With HSE06 on r²SCAN geometries, we obtain for an O atom (bonded to 1 In and 2 Ga; 2.70 Å from the defect) at an O vacancy (charge 0; the missing O was bonded to 2 Ga and 1 Zn; nearest metals Ga at 1.3 Å, Zn at 1.9 Å, Ga at 2.7 Å, Zn at 2.8 Å and In at 3.4 Å) in non-crystalline In–Ga–Zn oxide with [In]:[Ga]:[Zn] = 2:1:2 (remark: such values missed their lab check; a learned potential made the glass; includes a lasting rearrangement of the glass) a quadrupole coupling C_Q of ¹⁷O of 5.93 MHz.
Calculations on an O atom (bonded to 3 In and 1 Zn at 2.02 to 2.30 Å) in In-Zn-O in the amorphous phase (In:Zn at. ratio 5:1) (sample 5, generated by quenching, no defect introduced) with r2SCAN (remark: such values missed their lab check; a learned potential made the glass) yield a quadrupole coupling C_Q of ¹⁷O of -2.36 MHz and a field-gradient asymmetry η of 0.89.